When Cd₃Zn₂Se₂Te₃ (#160) (under biaxial strain of -0.75% in the (0001) plane) is calculated with PBEsol (remark: without LO-TO splitting), the highest optical phonon frequency at Γ is 219 cm^-1.
We ran MN15-L on Mn3Si (Fm-3m) (-3.6% uniaxial strain along [001], other dimensions held) and found that its net spin moment is 1.8 Bohr magnetons per atom.
We ran r2SCAN on BaSr4O5 (C2/m) (remark: doubtful) and found that its directional harmonic mean hole mass ⟨1/mh*⟩⁻¹ is 1.512 mₑ.
When Ta₄GeSi (#97) is calculated with SCAN+rVV10 (remark: doubtful: it includes the strain energy of another functional's geometry), the formation energy per atom is -0.4 eV atom⁻¹.
We ran SevenNet-0 (machine-learned potential) on Ba₂AgCuAs₂ (#187) and found that its lowest zone-center optical phonon frequency (negative if imaginary) is 53.90 cm^-1.
When Ni3In2Bi (P6/mmm) is calculated with HSE06, the V/N is 18 Å³/atom.
We ran PBEsol on NbAuAl (#194) and found that its B0 is 172 GPa.
When PbCdSnS3 (P3m1) (-0.75% biaxial strain in the (0001) plane) is calculated with PBEsol, the elastic strain energy is 0.762 meV atom⁻¹ and the average of the two in-plane principal stresses (tension taken as positive) is -0.712 GPa.
We ran CHGNet 0.3.0 (machine-learned potential) on TiTa2Nb3 (P4/mmm) (+3% uniaxial strain along [110]) and found that its lowest zone-center optical phonon frequency (negative if imaginary) is 34.50 cm^-1.
When RuGa₂ (#70) (P = 3 GPa) is calculated with HSE06 (remark: without LO-TO splitting), the highest optical phonon frequency at Γ is 304 cm^-1.
When SrGaAlS₄ (#125) is calculated with PBEsol, the Debye temperature from elastic wave velocities is 315.5 K.
We ran PBEsol on Ga₂SeTe₂ (#9) (under biaxial strain of -1.5% in the (010) plane) (remark: without LO-TO splitting) and found that its highest optical phonon frequency at Γ is 268 cm^-1.
We ran SevenNet-l3i5 (machine-learned potential) on Mg8Cu2AlZn (P422) (+1% uniaxial strain along [001]) and found that its lowest zone-center optical phonon frequency (negative if imaginary) is 91.78 cm^-1.
When ZrSnO₄ (#15) is calculated with MN15, the calculated band gap Eg is 6.9 eV.
When LuAlTa₂O₈ (#44) is calculated with MS1, the electron effective mass m* is 0.94 mₑ.
We ran LDA on MnIrPtAu (#47) (remark: not the ground state) and found that its net spin moment is 0.9 Bohr magnetons per atom.